| Formula | Symmetry | System | Method | Remark | Result |
|---|---|---|---|---|---|
| Mg4Fe9Cu2Cd3Al10 | Pmmm | double counting: fixed, bands: pbesol, kelvin: 600 | PBEsol+DMFT at 600 K with a fixed double counting, paramagnetic | - | charge gap of the paramagnetic DMFT solution 0.0 eV; mass enhancement m*/m from DFT+DMFT 2.69; Sommerfeld parameter γ per f.u. in dynamical mean-field theory (DMFT) 175.3 mJ/(mol K²); largest dynamically screened local magnetic moment along a single axis in the paramagnetic phase (DMFT) 1.17 μB; max. local √⟨m_z²⟩ (DMFT) 1.96 μB |
| Pd2AuGaO5 | C2/m | - | r2SCAN+rVV10 | - | net magnetization 0.0 μ_B/atom |
| LuMg(NO3)5 | P1 | (1 -1 2) surface | r2SCAN | may be polar | surface energy γ 0.3 J/m² |
| SrAl2Si2 | P-3m1 | (01-11) surface | r2SCAN | - | workfunction 3.5 eV |
| Al2RuO6 | P-31m | - | r2SCAN | - | net magnetization 0.2 μ_B/atom |
| ZrNbO4 | C2/c | - | r2SCAN | - | volumetric mass density 6.07 g/cm³; formation energy ΔEcp relative to the most competing phases 79 meV atom⁻¹; cohesive energy (E_coh) 7.10 eV/atom |
| SrNb2O5 | R3m | - | r2SCAN | - | formation enthalpy -3.0 eV/atom |
| HoGaBr6 | P-1 | - | r2SCAN+rVV10 | - | volume per atom 32 Å^3/atom |
| Th3Fe14Be | P-62m | - | r2SCAN | - | formation enthalpy 0.0 eV/atom |
| LaTa2NbN6 | P2_1/c | - | HSE06 | - | calculated direct band gap 2.31 eV; volumetric mass density 8.70 g/cm³ |
| K5Ag6TbCu2F32 | C2 | - | GW (G0W0 from r2SCAN) | 4f levels left out | calculated electronic band gap 5.6 eV |
| Mn2WO7 | P21/c | - | r2SCAN+U+rVV10 | - | maximum local magnetic moment 2.52 μB; μ0M 0.00 T; min(E_non-FM) − EFM -15 meV per magnetic atom |